Calculated properties

Calculations on gaseous ZnMe(GeH3) (name: (germyl)(methyl)zinc) with ωB97X-D3(BJ) yield a zero-point energy of 1.595 eV.
Calculations on gaseous Ti(O)H (name: hydridooxotitanium) with ωB97X-D3(BJ) yield a zero-point energy of 0.188 eV.
Calculations on gaseous HfMeCl2⁻ (singlet, anion of: dichloro(methyl)hafnium) with ωB97X-D3(BJ) yield a zero-point energy of 0.953 eV, a lowest harmonic wavenumber of 50 cm-1 and a highest harmonic wavenumber of 3090 cm-1.
Calculations on gaseous GeHF2⁺ (singlet, cation of: difluorogermyl radical) with ωB97X-D3(BJ) yield a zero-point energy of 0.334 eV.
Calculations on gaseous SrCp⁻ (singlet, anion of: (cyclopentadienyl)strontium) with ωB97X-D3(BJ) yield a zero-point energy of 2.255 eV.
Calculations on gaseous Sn(OH)(dmamp) (name: (1-dimethylamino-2-methyl-2-propoxo)(hydroxo)tin) with ωB97X-D3(BJ) yield a zero-point energy of 5.852 eV.
Calculations on gaseous BrF4⁻ (singlet, anion of: bromine tetrafluoride) with ωB97X-D3(BJ) yield a zero-point energy of 0.190 eV, a lowest harmonic wavenumber of 171 cm-1 and a highest harmonic wavenumber of 538 cm-1.
With ωB97X-D3(BJ), we obtain for gaseous Zr(NMe2)(OH)3⁺ (doublet, cation of: (dimethylamido)trihydroxozirconium) a zero-point energy of 3.235 eV.
With ωB97X-D3(BJ), we obtain for gaseous GaMe2I⁻ (doublet, anion of: iododimethylgallium) a zero-point energy of 1.936 eV.
With ωB97X-D3(BJ), we obtain for gaseous Mg(SH)2⁻ (doublet, anion of: bis(sulfanyl)magnesium) a zero-point energy of 0.472 eV, a lowest harmonic wavenumber of 94 cm-1 and a highest harmonic wavenumber of 2747 cm-1.
With ωB97X-D3(BJ), we obtain for gaseous Se(NMe2)(OH)⁺ (doublet, cation of: (dimethylamido)(hydroxo)selenium) a zero-point energy of 2.635 eV.
Calculations on gaseous PFBr2⁻ (doublet, anion of: dibromofluorophosphine) with ωB97X-D3(BJ) yield a zero-point energy of 0.099 eV.
With ωB97X-D3(BJ), we obtain for gaseous SiMe3(dmp) (name: (3-dimethylaminopropyl)trimethylsilane) a zero-point energy of 7.633 eV.
With ωB97X-D3(BJ), we obtain for gaseous MoCp2Cl⁺ (singlet, cation of: chlorobis(cyclopentadienyl)molybdenum) (remark: a ground state's spin is unsure) a zero-point energy of 4.745 eV.
Calculations on gaseous PdF2 (name: palladium difluoride) with ωB97X-D3(BJ) (remark: a ground state's spin is unsure) yield a zero-point energy of 0.088 eV.
Calculations on gaseous MnCl(CO)5 (name: pentacarbonylchloromanganese) with ωB97X-D3(BJ) yield a zero-point energy of 1.217 eV.
With ωB97X-D3(BJ), we obtain for gaseous ScCl (name: scandium monochloride) (remark: a ground state's spin is unsure) a zero-point energy of 0.026 eV and a harmonic wavenumber of 423 cm-1.
With ωB97X-D3(BJ), we obtain for gaseous Nb(OMe)⁻ (quartet, anion of: methoxoniobium) a zero-point energy of 1.099 eV, a lowest harmonic wavenumber of 98 cm-1 and a highest harmonic wavenumber of 3026 cm-1.
With ωB97X-D3(BJ), we obtain for gaseous Ni(CO)2 (name: dicarbonylnickel) a zero-point energy of 0.419 eV, a lowest harmonic wavenumber of 55 cm-1 and a highest harmonic wavenumber of 2206 cm-1.
With ωB97X-D3(BJ), we obtain for gaseous Si(NEt2)(OMe)2 (name: (diethylamido)dimethoxosilicon) a zero-point energy of 6.158 eV.
With ωB97X-D3(BJ), we obtain for gaseous CCl2Br2 (name: dibromodichloromethane) a zero-point energy of 0.241 eV, a lowest harmonic wavenumber of 159 cm-1 and a highest harmonic wavenumber of 828 cm-1.
With ωB97X-D3(BJ), we obtain for gaseous ReCl2⁻ (quintet, anion of: rhenium dichloride) a zero-point energy of 0.052 eV.
Calculations on gaseous MoO2Cl(NEt2)⁻ (doublet, anion of: chloro(diethylamido)dioxomolybdenum) with ωB97X-D3(BJ) yield a zero-point energy of 3.980 eV.
With ωB97X-D3(BJ), we obtain for gaseous TiOF2⁺ (doublet, cation of: difluorooxotitanium) a zero-point energy of 0.191 eV.